Simulation summary

* tetragonal C5Ge3Si8 (P-4), Sb_Ge (site 1 of 2), 1/6 substitution: PBEsol substitutional energy 1.33 eV
* hexagonal B8Sc3Y (P6/mmm), N_B (site 1 of 2), 1/16 substitution: PBEsol substitutional energy 0.37 eV
* hexagonal MoS2Se2Ta (P-6m2), I_Se, 1/8 substitution: rev-vdW-DF2 substitutional energy 0.59 eV
* trigonal S2Se2SnZr (P3m1), Br_S (next to 3 Sn), 1/8 substitution: PBE+D3(BJ) substitutional energy -0.19 eV
* trigonal AlGa2P3 (P3m1), Ge_Ga (site 1 of 2), 1/8 substitution: PBEsol substitutional energy 1.47 eV
* trigonal GeSc4Te7 (P-3m1), I_Te (site 4 of 4), 1/21 substitution: SevenNet-0 (machine-learned potential) (remark: doubtful: it includes the strain energy of another functional's geometry) substitutional energy 0.09 eV
* molybdenum disulphide, In_Mo in a sheet, 1/12 substitution: PBEsol substitutional energy 5.47 eV
* cubic germanium(IV) nitride (I-43d), O_N, 1/16 substitution: MS2 (remark: doubtful: it includes the strain energy of another functional's geometry) substitutional energy -0.51 eV
* pyrite-type nickel disulfide (Pa-3), P_S, 1/16 substitution: r²SCAN (remark: doubtful: it includes the strain energy of another functional's geometry) substitutional energy -0.18 eV
* hexagonal Br3Cs2I3Mg2 (P-6m2), Al_Mg, 1/6 substitution: PBEsol substitutional energy 2.53 eV
* orthorhombic AlGa3P4 (Amm2), Ge_P (next to 4 Ga), 1/16 substitution: PBEsol substitutional energy 1.58 eV
* ilmenite magnesium metastannate, Cu_Mg, 1/8 substitution: PET-OMat-S (machine-learned potential) substitutional energy 5.18 eV
* ζ′-Au5Sn, In_Sn, 1/4 substitution: PET-OMAD-S (machine-learned potential) substitutional energy -0.27 eV
* tetragonal HZO (P-4m2), Cu_Zr, 1/4 substitution: PBEsol substitutional energy 11.54 eV
* tetragonal Be8CdCu2Mg (P-4m2), Pd_Cu, 1/8 substitution: SevenNet-0 (machine-learned potential) substitutional energy -1.23 eV
* orthorhombic AlGaH6 (Imma), Hg_Al, 1/4 substitution: r2SCAN+D3(BJ) (remark: doubtful: it includes the strain energy of another functional's geometry) substitutional energy 3.41 eV
* triclinic AlCu (P-1), Zn_Al (next to 5 Al and 6 Cu), 1/15 substitution: PET-MAD-S 1.6 (machine-learned potential) substitutional energy 0.22 eV
* trigonal PtSe4Ta (P-3m1), In_Pt, 1/4 substitution: optB88-vdW (remark: doubtful: it includes the strain energy of another functional's geometry) substitutional energy 0.17 eV
* tetragonal N4TiZr3 (P4/mmm), P_N (next to 1 Ti and 5 Zr), 1/16 substitution: PET-OMAD-S (machine-learned potential) substitutional energy 3.54 eV
* trigonal AgAl3Cu (P3m1), Pb_Ag, 1/6 substitution: WC (remark: doubtful: it includes the strain energy of another functional's geometry) substitutional energy 1.19 eV
* LaIrIn5 (P4/mmm), Ag substituting for Ir, 1 in 4: PBEsol substitutional energy 0.93 eV
* tetragonal GeHf2O8Si (I-4), Zr_Hf (site 1 of 2), 1/4 substitution: MACE-MPA-0 (machine-learned potential) substitutional energy 0.53 eV
* tetragonal CoFe4Ni2Pt (P4/mmm), Ga_Ni (next to 8 Fe and 4 Pt), 1/8 substitution: SevenNet-0 (machine-learned potential) substitutional energy -0.59 eV
* orthorhombic CHfZr (Pmn21), Na_Hf, 1/8 substitution: LDA substitutional energy 3.73 eV